When Al at an interstitial site (Alᵢ) in Ge (q = +1) is calculated with DFT (PBEsol) (remark: from a small supercell, whose images affect the defect strongly), the separation between the aluminum atom and each of its 4 nearest germanium atoms is 2.61 Å and the Al–Ge distance (5th to 10th nearest Ge atoms) is 2.89 Å.